Calculated properties

Task: estimate the B3LYP-D4/C-PCM result for the intermediate in the aqueous cleavage of the Sn-N bond of SnF3-NHSn(OH)3 (a cluster model of the oxidised surface of a nitride of Sn) by F⁻ (3 further explicit waters, etchant at 1 mol/L, a path on which the metal first binds the new group; at this point: with the bond whole and a new group other than water on the metal).
Answer: Sn–N(leaving group) distance 2.173 angstrom, new-bond length d(Sn–O) 2.053 angstrom and angle between the newly formed bond and the leaving-group bond 93 degrees

Task: estimate the B3LYP-D4/C-PCM result for the third transition state in the aqueous cleavage of the Sn-N bond of SnF3-NHSn(OH)3 (a cluster model of the oxidised surface of a nitride of Sn) by H2O2 (keeping its O-O bond) (3 further explicit waters, etchant at 1 mol/L, a path on which the metal first binds the new group; at this point: Sn-N breaks).
Answer: Sn–N(leaving group) distance 3.167 angstrom and imaginary frequency (absolute value) 81 cm^-1